Computed values

According to HSE06-D3(BJ)//r²SCAN+rVV10, the etch step F2(g) → 2 F (together on the site's own Ge), with the surface's Ge-Ge (the named bond) and Ge-F parted, and Ge-F formed (the first reaction of F2 near the Ge-Ge back bond of (*Ge)(*GeH)2GeF) on H-covered Ge(110) with one adatom bound to each topmost Ge (in-plane cell area of 1.36 nm²) (remark: its k-points omit Γ, so the gap may be too wide) has a computed gap between the highest occupied and lowest unoccupied levels of the thin slab before reaction, including surface states of 2.48 eV, a pre-reaction highest occupied energy level of the slab with respect to vacuum of -5.36 eV, a lowest unoccupied level of the slab relative to the vacuum level before reaction of -2.88 eV and a computed bandgap of the thin slab with surface states in the adsorbed-product configuration of 2.45 eV.
At the RPBE//rev-vdW-DF2 level, the reaction HCl* → Cl* + H* on Si-terminated NiSi2(111) precovered with 15.6 Ni per nm² (1.15 nm² cell) (remark: not checked against measurements) shows a reaction energy for separately adsorbed reactants and products of -0.44 eV.
According to DFT (PBEsol), α-In₂Se₃-type Ga₂SeTe₂ QL, atomic order Se-Ga-Te-Ga-Te (bottom first) (polar form: fourfold metal down, structure: reversed, fourfold metal up, lattice of the polar form) (remark: not checked against measurements) has a computed band gap of 0.24 eV.
According to r²SCAN with HSE06 band edges, interstitial Pt in ceria (CeO2) (Fm-3m) (remark: a lower state may be missing; spin-orbit coupling matters here, and is left out; less sure for a partly filled d or f shell; r2SCAN misplaces the host's 4f levels; an unsure finite-size correction; the host's gap may be too narrow) has a (+6/+4) defect level above the top of the valence band of 0.43 eV, a (+6/+4) defect level below the bottom of the conduction band of 3.20 eV, a (+4/+2) defect level above the top of the valence band of 1.67 eV and a (+4/+2) defect level below the bottom of the conduction band of 1.96 eV.
According to LAK on r²SCAN geometries, an O atom (bonded to 4 In at 2.11 to 2.22 Å) in amorphous indium gallium oxide with an atomic In:Ga ratio of 3:1 (sample 7, generated by quenching, no defect introduced) (remark: such values missed their lab check; a learned potential made the glass) has a ¹⁷O quadrupole coupling C_Q (eQV_zz/h) of 0.98 MHz.
According to LAK on r²SCAN geometries, an O atom (bonded to 2 In and 1 Ga; 3.01 Å from the defect) at an O vacancy (charge +2; the missing O was bonded to 2 In and 1 Ga; nearest metals In at 1.6 Å, Ga at 2.6 Å, In at 2.6 Å, Ga at 3.1 Å and Ga at 3.6 Å) in amorphous indium gallium oxide with an atomic In:Ga ratio of 1:2 (remark: such values missed their lab check; a learned potential made the glass; includes a lasting rearrangement of the glass) has a ¹⁷O quadrupole coupling C_Q (eQV_zz/h) of 5.86 MHz.
At the r²SCAN+rVV10 level, the band of the antisymmetric Si-N stretch of NH bonded to two Si (one mode per cell) at the reacting site before the step N-H* + Si(nPr)Cl3 → N-Si(nPr)Cl2* + HCl on β-Si₃N₄(0001) covered with NH₂ (6.0 nm⁻²) and NH (6.0 nm⁻²) (simulation cell of 1.5 nm²) (remark: not checked against measurements; less sure, as it couples to atoms that were held) shows an IR intensity per cell from the dynamic dipole normal to the surface of 2.7 km/mol.
At the r²SCAN ΔSCF on HSE06 geometries level, an O atom (bonded to 3 Hf at 1.99 to 2.24 Å; 3.6 Å from the defect's centre; 3.1 Å into the amorphous HfO2 from the interface) at interstitial O (charge +2; 5.4 Å into the amorphous HfO2 from the interface) in a stack of a-HfO₂-coated a-SiO₂ (remark: atoms' shifts narrowly missed their lab check; one small model of the interface; includes a wider rearrangement of the stack) shows an O 1s binding energy shift with respect to the same atom without the defect of 0.16 eV.
According to ωB97M-V/SMD//B3LYP-D4, the aqueous cleavage of the Zr-N bond of ZrF3-NHZr(OH)3 (a cluster model of the oxidised surface of a nitride of Zr) by water (3 further explicit waters, in pure water, hydrolysis) (remark: this method missed its lab check; the metal has fewer neighbors than in many solids, so may react far more easily than its film; the metal may hold too few waters; ωB97M-V's barriers on metals are below measured ones; forms with a further bridge, which can be much lower, were left out) has a gas-phase electronic energy component of the Gibbs free energy of activation at 25 °C of 60.8 kJ mol⁻¹, a continuum solvation contribution to ΔG‡ at 25 °C of 5.0 kJ mol⁻¹, a zero-point correction to the Gibbs free energy barrier at 25 °C of -6.7 kJ mol⁻¹, a thermal contribution to the activation enthalpy (excluding zero-point energy) at 25 °C of 0.5 kJ mol⁻¹ and a contribution of the entropy of activation to ΔG‡ at 25 °C (−TΔS‡) of -1.4 kJ mol⁻¹.
At the r2SCAN meta-GGA level, the 13 O atoms (those within 4 Å of the defect) at an O vacancy (charge 0; the missing O was bonded to 2 In and 2 Zn; nearest metals Zn at 1.6 Å, Zn at 1.8 Å, In at 1.8 Å, In at 2.5 Å and Zn at 3.7 Å) in amorphous phase of In-Ga-Zn-O with 3:1:1 cation stoichiometry (remark: not checked against measurements; a learned potential made the glass) shows an initial-state contribution to the mean oxygen 1s binding-energy shift from the same atoms in the absence of the defect of 0.04 eV.
According to ωB97X-D3(BJ), gaseous Cr(OAc)3 (name: tris(acetato)chromium) has a Cr–O distance (center to ligand) of 2.000 Å, a smallest angle between two Cr–O bonds at the same Cr atom of 66 ° and a largest ∠O–Cr–O of 162 °.
According to r²SCAN+rVV10, the etch step *Ga + *NH2 + HBr(g) → *Ga-Br + NH3(g) (HBr turning NH2 into NH3; once the site has reacted with 2 HBr) on clean GaN(10-10) surface (in-plane cell area of 0.99 nm²) has a ΔE_ZPE (separated reactants → separated products) of 0.04 eV.
At the binary-encounter-Bethe (BEB) theory on G0W0 levels//ωB97X-D3(BJ) level, gaseous RuHCl2 (name: dichlorohydridoruthenium) (remark: not checked against measurements) shows a k_ion (Maxwellian electrons, kBT = 2 eV) of 2.9e-16 m³/s, a k_ion (Maxwellian electrons, kBT = 3 eV) of 2.7e-15 m³/s, a k_ion (Maxwellian electrons, kBT = 5 eV) of 1.8e-14 m³/s and a k_ion (Maxwellian electrons, kBT = 10 eV) of 9.4e-14 m³/s.
According to harmonic transition-state theory on rev-vdW-DF2, the reaction Al(N(CH3)2)3Cl* → Al(N(CH3)2)2Cl* + N(CH3)2* on Al-terminated NiAl(100) (remark: this method missed its lab check on barriers) has a log10 of the forward rate coefficient in s⁻¹ at 200 °C of 6.3, a log10 of the forward rate coefficient in s⁻¹ at 300 °C of 7.5, a log10 of the forward rate coefficient in s⁻¹ at 400 °C of 8.3 and a log10 of the reverse rate constant in s⁻¹ at 300 °C, per site at unit coverages of -0.3.
At the ωB97M-V/SMD//B3LYP-D4 with no outer waters level, aqueous-phase [Pb(C₄H₃O₆)(H₂O)]− (distorted seesaw, singlet, ligand bound by 1 alcohol O, 1 alcohol OH and 1 carboxyl O, protonated at coordinated alcohol O; ligand, in any protonation state: L-tartrate) shows a WBI(Pb–O_alcohol) of 0.52, a Wiberg bond order of the Pb–O(carboxyl) bond of 0.28, a Wiberg index for Pb bonding to the coordinated alcohol OH of the ligand of 0.21 and a Pb–O(water) Wiberg bond order of 0.18.
At the rev-vdW-DF2 on r²SCAN+rVV10 geometries level, the reaction Y-O + HCl → Y-Cl + H-O of one molecule with one Y-O bond in amorphous Y₂O₃ network (at one 2.27 Å Y–O bond chosen for a low-energy product, with the attacked Y bonded to 7 O and the leaving O bonded to 4 Y at 93°, 123° and 133° to the bond) (remark: the same calculation in r2SCAN+rVV10 missed its lab check on reaction energies; a learned potential made the glass; other bonds change too; the search is unsure in glasses with a metal; the molecule falls apart with no barrier; the attacked bond doesn't fully break; includes a lasting rearrangement of the glass; includes a settling of the glass itself) shows a product-state energy with the free molecule plus empty glass as the zero of energy (negative = more stable) of -1.96 eV.
At the rev-vdW-DF2 level, a bilayer of GaSe-type GaInSe2 (Se-Ga-In-Se from the bottom) on SnSe2 sliding from AbC AccA to AbC BaaB stacking (stacking listed bottom to top, anions in uppercase, layers strained to a common in-plane lattice constant) (remark: not checked against measurements; sensitive to the choice of valence shells) shows an interlayer binding energy (in AbC AccA stacking) of 16.59 meV/Å², a sliding barrier out of AbC AccA stacking of 19.53 meV per unit cell, a ΔE_slide/A out of AbC AccA stacking of 1.505 meV Å⁻², a per-cell sliding energy barrier out of AbC BaaB stacking of 15.39 meV per unit cell and an ideal interlayer shear strength for sliding from AbC AccA stacking of 309 MPa.
At the LC-ωPBE-D3(BJ)/SMD//B3LYP-D4 level, the aqueous reaction of water with the ZrO₂ model cluster Zr(OH)F₂-OZr(OH)₃ that breaks the Zr–O bond (3 extra explicit H2O, pure water, hydrolysis reaction) (remark: this method missed its lab check; the change with temperature is unreliable; the metal has fewer neighbors than in many solids, so may react far more easily than its film; the metal may hold too few waters; ωB97M-V's barriers on metals are below measured ones; forms with a further bridge, which can be much lower, were left out) shows a log10 k (Eyring, per bond, k in s⁻¹, 80 °C, pure water) of 5.0 and a log10 k (Eyring, per bond, k in s⁻¹, 160 °C, pure water) of 6.3.
According to r²SCAN on r²SCAN+rVV10 geometries, an F atom (bonded to Ta of the surface) of adsorbed atomic F on distorted form of the adsorbate-free c-TaN(100) surface (areal coverage of 0.65 per square nanometer) (remark: the thin slab distorts; the surface is metastable, as it has a lower form) has a F Bader charge (ground state) of -0.70 e, a Q_Bader of F (final state, incl. core-hole charge) of -0.01 e and a screening electrons gained by the adsorbate with the core hole (Bader count, which overstates charge transfer) of 0.31.
According to LDA + Landauer transport, substitutional Co on the Al site at the Σ7(321)[-111] symmetric tilt grain boundary in CsCl-type RuAl (GB solute coverage = 1.0 atoms nm⁻²) (remark: the same calculation in r2SCAN missed its lab check on pure metals' clean boundaries; what a magnetic solute adds depends strongly on the functional; may not be converged) has an increase in resistance-area product over the clean boundary of -0.050 fΩ m², an areal resistance of 1.02 fΩ m², a mean electron reflection probability of 58.2 % and an areal Landauer conductance of 0.5716 ×10¹⁵ S/m².
At the r²SCAN molecular dynamics level, the recoil ejection of Hf from the surface of rearranged form of bare monoclinic HfO2(001), then modified (O replaced by S: 2.8 per nm²) (kick along the outward normal to the Hf atom, which has 4 Hf-O and 2 Hf-S bonds to the surface and lies 1.16 Å below the highest atom, 1.06 nm² cell at 0 K) (remark: not checked against measurements; may be off, as the trajectory didn't conserve energy well; it passes close to another atom; from the kinematics of one elastic head-on hit from behind, so not a sputtering threshold) shows a lowest helium ion kinetic energy that can impart the threshold recoil of 192 eV, a lowest neon ion kinetic energy that can impart the threshold recoil of 45.1 eV, a lowest argon ion kinetic energy that can impart the threshold recoil of 27.5 eV, a lowest krypton ion kinetic energy that can impart the threshold recoil of 18.9 eV, a lowest xenon ion kinetic energy that can impart the threshold recoil of 16.8 eV and a threshold incident electron energy Eth for knock-on ejection of 765 keV.
According to PBE0-D3(BJ)//ωB97X-D3(BJ), an intermediate of the gas-phase ligand exchange Nb((CH3)3CN)(N(CH3)2)3 + SiH2I2 → Nb((CH3)3CN)(N(CH3)2)2I + SiH2IN(CH3)2 (singlet, with both the old and the new bonds) (remark: not checked against measurements) has a H_rel (298 K, separated reactants as zero) of -51.2 kJ mol⁻¹.
According to harmonic transition-state theory on RPBE//rev-vdW-DF2, the reaction MoCp2* + H* → Mo(Cp)* + CpH* on Mo/N-terminated β-Mo2N(001) (remark: an adsorbate's ring lies on the surface, and has nearly left its metal; a lower path, on which other bonds change too, may exist; only an estimate, as no saddle converged) has a common logarithm of the rate constant of the forward reaction in s⁻¹ per site, at 200 °C and unit coverages of -11.1, a common logarithm of the rate constant of the forward reaction in s⁻¹ per site, at 300 °C and unit coverages of -6.7 and a common logarithm of the rate constant of the forward reaction in s⁻¹ per site, at 400 °C and unit coverages of -3.6.
At the r²SCAN + T-matrix and Boltzmann transport level, the Fe interstitial in β-Ga₂O₃ (C2/m, No. 12) (orientation-averaged, defect charge +3, spin moment 5 μB, neglecting scattering by free electrons and holes) (remark: this method missed its lab check on dopants that give free carriers; the defect's scattering is probably a little low; leaves out scattering by the defect's spin or reorientation) shows a phononic thermal conductivity at 300 K with 1 × 10¹⁷ defects per cubic centimeter of 18.7 W/(m K), a κph (T = 300 K, n_def = 1 × 10¹⁸ cm⁻³) of 18.6 W/(m K), a phonon contribution to the thermal conductivity at 300 K with 1 × 10¹⁹ defects per cm³ of 17.3 W/(m K), a lattice thermal conductivity (LTC) with 1 × 10^20 defects/cm^3 at T = 300 K of 12.0 W/(m K) and a lattice thermal conductivity at 300 K for a defect concentration of 1 × 10²¹ cm⁻³ of 5.72 W/(m K).
At the r2SCAN meta-GGA level, a Zn atom (bonded to 5 O; 3.63 Å from the defect) at interstitial H (charge -1; as H on metal; nearest metals Zn at 1.7 Å, Ga at 1.7 Å, Zn at 2.5 Å, Zn at 2.9 Å and Zn at 3.1 Å) in amorphous phase of In-Ga-Zn-O with 1:3:6 cation stoichiometry (remark: not checked against measurements; a learned potential made the glass; usually not the lowest form at this charge; without the cell's charged background, about 0.2 eV higher per unit of positive charge; with the core hole its sign may differ) shows a ΔEB(Zn 1s, initial state) with respect to the pristine-film Zn average of -0.06 eV and an initial-state contribution to the Zn 1s binding energy shift, referenced to the same atom with no defect present of -0.03 eV.
According to PBEsol ΔSCF on HSE06 geometries, a Si atom (bonded to 3 O at 1.62 to 1.63 Å and 1 Si at 2.40 Å; 1.2 Å from the defect's centre; 2.9 Å into the amorphous SiO2 from the interface) at an O vacancy (charge 0; 1.9 Å into the amorphous SiO2 from the interface) in a stack of orthorhombic Hf0.5Zr0.5O2(100) on amorphous SiO2 (remark: atoms' shifts narrowly missed their lab check; one small model of the interface; the alloy is an ordered stand-in; the frozen core made Si's shifts 12% too large in test molecules) has a core-level shift (CLS) of Si 2p from its mean binding energy inside the pristine (defect-free) amorphous SiO₂ of -0.62 eV, a ΔE_init(Si 2p) relative to the mean binding energy inside defect-free a-SiO₂ of 0.03 eV and a final-state shift ΔEFS(Si 2p) vs. the mean line inside a-SiO₂ without the defect of -0.65 eV.
At the r2SCAN meta-GGA level, Hf solute atom at the Σ9 (114) symmetric tilt grain boundary about the [1-10] axis in body-centred cubic Mo (energetically preferred site, 0.84 nm² of boundary area per solute atom) shows a minimum Hf-Mo distance from the solute of 2.80 Å, a Bader charge of the Hf solute of 1.45 e and a V_Vor(Hf solute) of 20.1 Å3.
According to DFT (PBEsol), randomly distributed substitutional S on N sites in N1 Ti1 (Fm-3m, No. 225) (6% of N sites, equivalent to 2.9 per 100 total lattice sites) has a smallest nearest-neighbour separation between sulfur atoms of 2.79 Å, a shortest S–N distance of 2.89 Å, a shortest S–Ti distance of 2.23 Å, a smallest nearest-neighbour separation between nitrogen atoms of 2.87 Å, a shortest N–Ti distance of 1.94 Å and a smallest nearest-neighbour separation between titanium atoms of 2.68 Å.
According to rev-vdW-DF2, the reaction Ru(Me-amd)2(CO)2* → Ru(Me-amd)(CO)2* + Me-amd* on Ru(10-15) precovered with 5.9 Al per nm² (1.69 nm² cell, Me-amd: N,N'-dimethylacetamidinate) (remark: DFT didn't follow the whole path) has a breaking Ru-N bond distance at the TS of 2.64 Å, a magnitude of the TS imaginary frequency with the slab atoms held fixed of 100 1/cm, a transition-state net Bader charge of the adsorbate of -2.21 e and a ZPE difference between transition state and initial state of -0.02 eV.
At the r²SCAN-D4//ωB97X-D3(BJ) level, the gas-phase insertion TaH3Cp2 + SiCl2 → TaH2(SiHCl2)Cp2 (remark: the same calculation in ωB97M-V missed its lab check on transition metals' reaction enthalpies) shows a heat of reaction ΔH at 298 K of -227.3 kJ mol⁻¹.
According to HSE06 hybrid DFT, S substituting for O complexed with S substituting for O in B4 ZnO (charge +1, spin 1/2, about Cs symmetry, nucleus: Zn with 2 O at 1.89 Å and 2 S at 2.27 Å, 2.27 Å from the atom with the most spin) (remark: this charge is never the stable one; the sign means little, as η is near 1) has a ⁶⁷Zn quadrupolar coupling constant CQ of -34.5 MHz and an asymmetry parameter of the electric-field-gradient (EFG) tensor of 0.90.
According to rev-vdW-DF2, an ordered monolayer of the thiol C18H38S (R-SH → RS* + H*, R = octadecyl, H* on a surface anion) on bare tetragonal SrTiO3(001), SrO-ended (remark: not checked against measurements; a small difference, which magnifies errors; at one density or more, protons moved, so the layer isn't quite the equation's product) has a ΔE per added molecule (3.30 → 4.95 molecules/nm², ΔE < 0 favorable) of -2.2 eV.